Computed values

Formula & Symmetry & System & observed & Method & Calculated band gap [eV] \\
\hline
Na7TaO6 & R3 & - & - & GW (G₀W₀@r²SCAN) & 4.87 \\
MgO (magnesium oxide) & - & (110) biaxial strain, ε = +1.2% & unstrained MgO (NaCl type, Fm-3m): band gap 8.0 eV & HSE06 & 6.33 \\